Simulation summary

At the DFT (r2SCAN) level, a Zn atom (bonded to 4 O; to 5 O without the defect; 2.27 Å from the defect) at an O vacancy holding two H (charge +2; as one H on metal and a hydroxyl; the missing O was bonded to 1 In and 3 Zn; nearest metals In at 2.0 Å, Zn at 2.1 Å, Zn at 2.3 Å, Zn at 2.8 Å and Zn at 3.1 Å) in amorphous In-Ga-Zn oxide (In:Ga:Zn = 3:1:1) (remark: such values missed their lab check; a learned potential made the glass) shows a ⁶⁷Zn C_Q of 27.8 MHz and a quadrupolar asymmetry parameter ηQ of 0.69.

At the LAK ΔSCF on r2SCAN geometries level, an O atom (neighbours Ga at 1.85 Å (which has 5 O), Ga at 1.87 Å (4 O), In at 2.19 Å (5 O)) in amorphous InGaZnO4 of low density (5.53 g/cm³) (defect-free, quenched sample 5) (remark: not checked against measurements; a learned potential made the glass) shows an O 1s core-level binding energy shift relative to the O average in the defect-free film of -0.18 eV.

According to r2SCAN+rVV10, a freestanding anatase (I41/amd) TiO2 (101) slab with 2 cation layers (adsorbate-free) (remark: not checked against measurements) has a surface formation energy (mean of both faces) of 0.77 J/m2 and an absolute difference in E_vac between the top and bottom surfaces of 0.00 eV.

At the hybrid DFT (HSE06) level, an O atom (bonded to 4 Zr at 2.02 to 2.82 Å; 5.7 Å into the amorphous ZrO2 from the interface) in a stack of non-crystalline ZrO2 layer over a non-crystalline Al2O3 underlayer (remark: one small model of the interface) shows a q_IAO(O) in the ground state of -0.80 e.

According to transition-state theory on rev-vdW-DF2//r2SCAN+rVV10, the reaction O-H* + HfCl4 → O-HfCl3* + HCl at a full inhibitor layer of butanethiol (bound by BuSH → C4H9S* + H*; 0.7 per nm²) on amorphous SiO2 dried to 1.4 free OH per nm², with strained Si atoms exposed (lateral cell area 1.45 nm², under 10 Pa of gas) (remark: not checked against measurements; one patch of a glass that a learned potential made; the slab has a lower form; with estimated vibrations) has a log10 of the site-normalised net rate (s⁻¹) at 150 °C, parallel reactions not considered of 1.6, a log10 of the site-normalised net rate (s⁻¹) at 250 °C, parallel reactions not considered of 1.2 and a log10 of the site-normalised net rate (s⁻¹) at 350 °C, parallel reactions not considered of 0.9.

At the scalar-relativistic LDA level, an isolated pair of neutral Zr and Mo atoms (lowest electronic state found, relative to the separate atoms) (remark: not checked against measurements) shows an interaction energy ΔE_int at 1.3 Å of 34.90 eV, an interaction energy ΔE_int at 1.4 Å of 17.90 eV, an interaction energy ΔE_int at 1.5 Å of 7.456 eV, an interaction energy ΔE_int at 1.6 Å of 1.270 eV, an interaction energy ΔE_int at 1.8 Å of -4.070 eV and an interaction energy ΔE_int at 2 Å of -5.397 eV.

At the r2SCAN+rVV10 level, an adatom of Ni on free-standing monolayer 1T-HfS2 shows a preferred charge state when the Fermi level lies at the middle of the band gap of 0.00 e.

At the ωB97M-V//ωB97X-D3(BJ) level, the gas-phase dissociative ionization e⁻ + Mo(C4H6)(CO)3 → Mo(CO)3 + 1,3-C4H6⁺ + 2 e⁻ (ligand: butadiene) (remark: not checked against measurements) shows an Eth (thermochemical, 0 K) of 11.09 eV.

According to harmonic transition-state theory on rev-vdW-DF2, the elementary step *Co(tmeda)Cl2 + *AlI3 → *Co(tmeda)Cl + *AlClI3 on CoAl(110) (Al/Co-terminated) (tmeda: tetramethylethylenediamine) (remark: this method missed its lab check on barriers; an adsorbate has partly split; only an estimate, as no saddle converged; further bonds break past the saddle) has a log₁₀(k1/s⁻¹), forward step, per site with θ = 1 for each adsorbed reactant, T = 200 °C of 10.3, a log₁₀(k1/s⁻¹), forward step, per site with θ = 1 for each adsorbed reactant, T = 300 °C of 10.8 and a log₁₀(k1/s⁻¹), forward step, per site with θ = 1 for each adsorbed reactant, T = 400 °C of 11.1.

At the rev-vdW-DF2 level, the band of the N-H stretch of weakly hydrogen-bonded NH bonded to two Si (mixed with the N-H stretch of hydrogen-bonded NH bonded to two Si; one mode per cell) at the reacting site after the step Mo(CO)6 → Mo(CO)5* + CO on β-Si3N4(0001) with NH2 and NH coverages of 6.0 and 6.0 nm⁻² (1.5 nm² supercell) (remark: the product may have lower forms) shows an average length of the stretching bonds of 1.026 Å.

According to PBE0-D3(BJ)//ωB97X-D3(BJ), gaseous HfCp2(OMe)⁻ (singlet, anion of: bis(cyclopentadienyl)(methoxo)hafnium) (remark: more diffuse functions might bind the anion more; the ion is at best metastable) has an E(triplet) − E(singlet) of 0.34 eV.

At the DFT-PBEsol level, Al substituting for Co at the coincidence interface of Si-terminated CoSi2(111) with Ti(0001) (one solute per 0.86 nm² of interface, lattice-matched at 7:12 surface cells with a 10.9° twist, mismatch strain of -2.2% and -2.2% taken up by Ti) (remark: the same calculation in r2SCAN missed its lab check; an idealized interface, with no sites tried inside the Ti; the partner has distorted; the fracture surfaces are metastable; the interface was relaxed in a higher electronic state; the conductor would break within itself first) shows a Rice-Wang strengthening energy per solute atom (positive = strengthening, negative = embrittling), solute remaining on the CoSi2 surface of -1.08 eV.

At the scalar-relativistic r2SCAN level, an isolated pair of neutral Si and Tl atoms (lowest electronic state found, classical scattering by the repulsive part of the potential, by centre-of-mass energy) (remark: not checked against measurements) shows a transport cross section at 100 eV of 4.17 Å², a transport cross section at 300 eV of 2.59 Å², a transport cross section at 1000 eV of 1.37 Å² and a transport cross section at 3000 eV of 0.688 Å².

According to r2SCAN+rVV10//rev-vdW-DF2, cyclic CH2CH2CH2CHCH adsorbed on Si-terminated NbSi2(10-12) (remark: the same calculation in rev-vdW-DF2 missed its lab check) has a binding energy to the surface (negative if bound) of -1.27 eV and a ΔEf [CH4(g)/H2(g) reference] of 4.16 eV.

According to TASK on r2SCAN geometries, 4H-SiC (P63mc) with Sb on 2.08% of the C sites (1.0×10²¹ cm⁻³) (periodic array of neutral dopants, site beside 4 Si (hexagonal), at the undoped r2SCAN lattice, site symmetry 3m, no spin-orbit coupling) (remark: not checked against measurements; another form is close in energy, and other methods may prefer it) has a number of conduction-band electrons per donor of 1.

According to ωB97M-V without VV10//ωB97X-D3(BJ), gaseous GaBr2 (name: gallium dibromide) has a μ_tot of 1.62 D.

At the DFT-PBEsol level, interstitial Sc in Al3Sc (Pm-3m) (remark: not checked against measurements; its lowest form is Sc on Al's site plus Al interstitial) shows an effective energy of formation of the defect at 300 °C, stoichiometric crystal of 4.31 eV and a pair binding energy (Sc on Al's site and Al interstitial, isolated defects minus complex) of 0.55 eV.

According to rev-vdW-DF2, Br loss from adsorbed MoNBr2 to give MoNBr* and Br* on β-Mo2N(001) with Mo/N termination (remark: this method missed its lab check; the saddle has no imaginary mode on a rigid slab; an earlier saddle may be higher) has an activation energy (Ea) relative to the adsorbed reactant state of 0.16 eV.

At the r2SCAN+rVV10//rev-vdW-DF2 level, the decomposition of surface-bound HCOOH to surface-bound HCOO and H on Mo(110) with 8.9 coadsorbed Cl atoms per nm² (1.12 nm² surface supercell) (remark: the same calculation in rev-vdW-DF2 missed its lab check on clean surfaces' barriers; the layer rearranges into a higher form than its reference, and a lower one may exist) shows an activation energy (Ea) relative to the adsorbed reactant state of 0.34 eV and a reverse Ea relative to isolated adsorbed products of 0.93 eV.

At the scalar-relativistic MP2 level, a single gas-phase pair of neutral Nb and Ag atoms (lowest state identified, atoms colliding head-on, vs. initial relative kinetic energy) (remark: not checked against measurements) shows a classical turning point at 1 eV of 2.024 Å, a classical turning point at 3 eV of 1.888 Å, a classical turning point at 10 eV of 1.664 Å, a classical turning point at 30 eV of 1.424 Å, a classical turning point at 100 eV of 1.153 Å and a classical turning point at 300 eV of 0.920 Å.

At the HSE06 on r2SCAN geometries level, a Ga atom (bonded to 4 O; 3.73 Å from the defect) at interstitial H (charge +1; as a hydroxyl; nearest metals Zn at 2.2 Å, Zn at 2.3 Å, In at 2.7 Å, In at 2.7 Å and In at 2.8 Å) in amorphous indium gallium zinc oxide with an atomic ratio of In:Ga:Zn = 4:1:1 (remark: such values missed their lab check; a learned potential made the glass; includes a lasting rearrangement of the glass) shows a gallium-71 quadrupolar coupling C_Q of -16.1 MHz.

At the rev-vdW-DF2 level, the reaction H2O2* → 2 OH* on Rh(111) precovered with 6.0 CH3C per nm² (1.01 nm² cell) (remark: this method missed its lab check on clean surfaces' barriers; any barrier to entering the layer is left out) shows an apparent activation energy relative to the gas-phase reactant of -0.57 eV.

According to RPBE-D3//r2SCAN+rVV10, octafluorocyclobutane adsorbed on fluorinated α-Al2O3(0001), with 15.3 bridging F per nm² (molecular adsorbate, areal density 0.73 nm⁻²) (remark: not checked against measurements) has a ΔE_ads (negative means binding) of -0.19 eV.

According to DFT (r2SCAN), Na interstitial at the C-core 90° basal Shockley partial dislocation in hexagonal SiC (P63mc, No. 186) (4H polytype, Burgers vector 1/3⟨1-100⟩, line along ⟨11-20⟩, glide plane (0001), core structure: glide set, with the double-period reconstruction, one defect per 12.3 Å of line) (remark: this method missed its lab check in Si) has an Eb to the dislocation (q = +1, Eb > 0 attractive) of 2.03 eV.

According to r2SCAN+rVV10//rev-vdW-DF2, decomposition of adsorbed Al(C2H5)3Cl to adsorbed Al(C2H5)2Cl and adsorbed C2H5 on Al/Ir-terminated IrAl(110) (remark: the same calculation in rev-vdW-DF2 missed its lab check; a bond is so stretched that an adsorbate may be little more than its pieces; the barrier may be far too high, as the path may not begin at the reactant's lowest pose; the path may not begin at the reactant's pose; no saddle was found on the path) has an E_max(proposed path) − E(adsorbed reactant) of 0.48 eV.

According to r2SCAN+rVV10, a T-phase (P42/nmc) Hf0.5Zr0.5O2 (101) film with 5 layers of metal ions and vacuum on both sides (indexed using lattice parameters 3.6, 3.6 and 5.2 Å, alternating planes of hafnium and zirconium, uptake of 5 H2O per 45 Å² cell on each face) (remark: the same calculation in HSE06 missed its lab check; some molecules are loosely bound and turn easily; sensitive to the arrangement of H; the k-mesh can miss a band edge) has a bulk-based ionization potential (IP) of the surface with higher E_vac of 6.26 eV and an IE from the bulk valence band edge (lower-E_vac face) of 5.37 eV.

According to DFT (r2SCAN), Hf0.5Zr0.5O2 (Pca2₁) ((011) film, εxx = εyy = -3%, single SQS cell (Hf16Zr16O64)) (remark: not checked against measurements) has a unit-cell edge length a of 5.109 Å, a b-axis lattice parameter of 5.064 Å and a lattice constant c of 5.068 Å.

According to optB86b-vdW, a bilayer of WSSe (Se-W-S from the bottom) on MoSSe (Se-Mo-S from the bottom) in AbA CaC stacking (stacking listed bottom to top, anions in uppercase, layers strained to a common in-plane lattice constant) (remark: not checked against measurements) has an Ev vs. top-surface vacuum level of -5.897 eV and an EC − E_vac,top of -5.088 eV.

At the DFT (r2SCAN) level, a Ga atom (neighbours O at 1.85, 1.88, 1.89, 2.07 and 2.10 Å; nearest metal Ga at 3.08 Å; 4.73 Å from the defect) at an O vacancy (charge +1; the missing O was bonded to 1 In and 2 Ga; nearest metals Ga at 1.8 Å, Ga at 1.9 Å, In at 2.7 Å, Zn at 3.4 Å and In at 3.5 Å) in amorphous indium gallium zinc oxide with an atomic ratio of In:Ga:Zn = 1:3:2 (remark: a learned potential made the glass; this form is never the stable one in HSE06) shows a s contribution to the local spin moment in the PAW sphere of 0.003 electrons, a p-orbital spin population in the atom's PAW sphere of 0.005 electrons and a d-projected spin population within the atomic PAW sphere of 0.002 electrons.

At the CCSD(T) with measured sublimation enthalpies and rev-vdW-DF2's formation energy of the solid level, the net deposition reaction TaI5 (g) + 13⁄4 SiH3CH3 (g) -> TaSi2 (s) + 5⁄4 SiI4 (g) + 13⁄4 H2 (g) + 13⁄4 CH4 (g) shows a ΔH_298K for the reaction of -2.76 eV.

According to transition-state theory on rev-vdW-DF2//r2SCAN+rVV10, the reaction O-Hf(NEtMe)3* + H2O → O-Hf(NEtMe)2(OH)* + HNEtMe (co-reactant's ligand exchange; following O-H* + Hf(NEtMe)4 → O-Hf(NEtMe)3* + HNEtMe; the grafted Hf is bonded to two O and one OH of the surface) on hydroxylated m-HfO2(001) with 7.6 bridging OH groups per nm² (surface cell area 1.06 nm²) (remark: r2SCAN+rVV10 missed its lab check on barriers; a higher saddle may lie on the way; the barrier may be largely the molecule's release from another site) has a log10 of the rate coefficient in s⁻¹ for crossing the barrier out of the adsorbed state at 300 °C of 5.4 and a log10 of the rate coefficient in s⁻¹ for crossing the barrier out of the adsorbed state at 400 °C of 6.5.

At the PBEsol + Landauer transport level, substitutional Cl on the Al site at the Σ7(321)[-111] symmetric tilt grain boundary in CsCl-type RuAl (1.0 at/nm² of solute) (remark: the same calculation in r2SCAN missed its lab check on pure metals' clean boundaries; may not be converged) shows an added area-specific resistance vs. the undoped boundary of 0.11 fΩ m², a RA product of 1.18 fΩ m², a ⟨R⟩, average electron reflection probability of 61.8 % and a Landauer conductance per unit area of 0.5229 ×10¹⁵ S/m².